Calculated properties

Al₂SbAs (No. 115) was studied in rSCAN, where its E_mix (ref. AlAs and AlSb, both F4̄3m) equals 39.81 meV atom⁻¹.